DFT-PBEsol predicts that manganese replacing molybdenum at the pure screw (1/2)⟨111⟩ dislocation in cubic Mo [#229] (1/2⟨111⟩ dislocation, line along ⟨111⟩, one defect every 8.1 Å along the dislocation) has a distance from Mn to its nearest atom (in the bulk) of 2.7 Å, a Löwdin charge of Mn (in the bulk) of 0.42 e and a Hirshfeld moment of Mn (in the bulk) of 2.09 μB.
DFT-PBEsol gives Mn on Ir's site at the 1/2⟨110⟩ edge dislocation in Ir [Fm-3m] (Burgers vector 1/2⟨110⟩, line along ⟨112⟩, glide plane (111), one defect per 9.4 Å of line) a distance from Mn to its nearest atom (at the core) of 2.51 Å, a Löwdin charge of Mn (at the core) of 0.39 e, a Hirshfeld moment of Mn (at the core) of 2.27 μB, a distance of its best site from the core's centre of 1.5 Å and an excess Voronoi volume of its best site in the clean core of -1.8 %.